DFT results

Sr₂MgAg₂ [P4/mbm] by r2SCAN → unscreened intraband plasma energy 4.28 eV, minimum unscreened ħω_p over polarizations 3.90 eV, lowest plasmon excitation energy 4.69 eV, above-plasmon transparency window width 0.00 eV, plasmonic figure of merit −ε′/ε″ at 633 nm 1.7, total solar absorptance of an opaque surface 28 %
Ni₈PtSi₄B₂ [I-42m] by r2SCAN → unscreened intraband plasma energy 2.82 eV, minimum unscreened ħω_p over polarizations 1.80 eV, lowest plasmon excitation energy 21.25 eV, total solar absorptance of an opaque surface 46 %, T_lum (film thickness 10 nm) 23 %, hyperbolic window width 0.00 eV